Calculated properties

Re atom occupying an Zr site in amorphous Ru50Zr50, mean across local environments, one per site | PBEsol on r2SCAN geometries (remark: the same calculation in r2SCAN missed its lab check; a learned potential made the glass; only 1 site gave a value; sites were chosen for an easy hop of the host's atom) | difference in vacancy-mediated diffusion activation energy from Zr self-diffusion, taken as barrier difference less vacancy binding energy: 0.53 eV
Ta atom occupying an Zr site in amorphous Ni50Zr50, mean across local environments, one per site | r²SCAN (remark: this method missed its lab check; a learned potential made the glass; only 1 site gave a value; sites were chosen for an easy hop of the host's atom) | difference in vacancy-mediated diffusion activation energy from Zr self-diffusion, taken as barrier difference less vacancy binding energy: 0.58 eV